Calculated properties

| Crystal | Space group | Case | Theory | Remark | Result |
|---|---|---|---|---|---|
| CSi$_{3}$ | R3m | - | DFT-r2SCAN | - | cell volume per atom 14.7 Å^3/atom |
| Nb$_{4}$Zr | R$\bar{3}$m | - | HSE12 | - | density of states within about 0.2 eV of the Fermi energy 1.040 states/eV per atom |
| TiSiC$_{2}$ | P6$_{3}$mc | - | DFT-r2SCAN | without LO-TO splitting | ω$_{max}$(Γ) 815 cm-1 |
| CuAu-ordered GaAlN2 | P-4m2 | at 4 GPa | DFT-r2SCAN | - | harmonic mean of the directional hole effective masses 0.559 m0 |
| ZnMgLi$_{2}$Sb$_{2}$ | P$\bar{4}$m2 | - | PET-OMat-S (machine-learned potential) | - | K$_{0}$ 38 GPa |
| ZnTiSc$_{2}$C | P4/mmm | - | DFT-HSE06 | - | cell volume per atom 16.7 Å^3/atom |
| Sn$_{2}$Cu$_{2}$Sr | C2/m | - | PET-MAD-S 1.6 (machine-learned potential) | without LO-TO splitting | ω$_{max}$(Γ) 205 cm-1 |
| PdHf$_{3}$ | P4/mmm | - | LAK | - | density of states within about 0.2 eV of the Fermi energy 1.090 states/eV per atom; ⟨v$_{F}$⟩ 2.624 10⁵ m/s |